| Compound | Symmetry | System | Method | Remark | Equilibrium activation energy of diffusion by Mo vacancies, from its most stable site (Mo-rich) [eV] | Equilibrium activation energy of diffusion by Mo vacancies, from its most stable site (P-rich) [eV] |
|---|---|---|---|---|---|---|
| molybdenum monophosphide | P-6m2 | gallium impurity atoms dissolved, chemical potentials bounded by the elemental phases or spontaneous vacancy formation, competing compounds not considered | optB86b-vdW on r²SCAN geometries | the same calculation in r2SCAN missed its lab check; this route is in doubt | 8.76 | 4.65 |